Formula & Case & Method & Remark & Result \\
\hline
single quintuple layer of AlInSe3 in the α-In2Se3 type with Se-Al-Se-In-Se atomic sheets from the bottom & reversed form (fourfold metal above) on the polar form's lattice, polar form being the one with its fourfold metal below & DFT (r2SCAN) & not checked against measurements & energy relative to the polar phase 199.40 meV per 5-atom cell; ΔV (vacuum above minus vacuum below) 1.549 V \\
1L-Al2Se3 (α-In2Se3 type) & in a form that is polar, but stacked as AbBaC, on the polar form's lattice & DFT (PBEsol) & not checked against measurements & energy relative to the polar phase 2.28 meV per 5-atom cell \\
α-In2Se3-structured AlInSe2Te monolayer ordered Se-Al-Te-In-Se from its bottom face & the polar form is the one with its fourfold metal below, in a form with sixfold metals and the middle anion off-centre, on the polar form's lattice & DFT (r2SCAN) & not checked against measurements & energy relative to the polar phase 35.15 meV per 5-atom cell \\
an α-In2Se3-type monolayer of Ga2Se2Te (Se-Ga-Te-Ga-Se from the bottom) & in a form with both metals fourfold, on the polar form's lattice & DFT (PBEsol) & not checked against measurements; rough, as the gap is nearly or fully closed; the gap closes away from the polar form, so it's sensitive to the k-mesh; the polar form is unstable & energy relative to the polar phase -53.33 meV per 5-atom cell \\
single quintuple layer of GaInS3 in the α-In2Se3 type with S-Ga-S-In-S atomic sheets from the bottom & relative to the polar form with its fourfold metal at the bottom, AbCaB form (both metals sixfold, middle anion centred), on the polar lattice & HSE06 on r²SCAN+rVV10 geometries & not checked against measurements & energy relative to the polar phase 596.88 meV per 5-atom cell \\